Simulation summary

CuTaW₂ (Fm3̄m) | HSE06 (remark: doubtful) | average Fermi velocity: 2.990 10⁵ m/s
GaSi (I4̄m2) | r2SCAN (remark: doubtful) | average Fermi velocity: 12.14 10⁵ m/s
L12 Rh₃V, ε_biax = +1.6% in the (001) plane | PBEsol+SOC | average Fermi velocity: 4.546 10⁵ m/s
RuTaW₂ (Fm3̄m), fixed TaW₂Ag cell | HSE06 (remark: doubtful) | average Fermi velocity: 4.458 10⁵ m/s